crystal & space group & case & method & calculated bandgap energy [eV] \\
\hline
V$_{5}$W$_{4}$Ru(1 0 1) & P4/mmm, no. 123 & 8.9 Å thick film & r²SCAN+D3(BJ)-ATM & 0.0 \\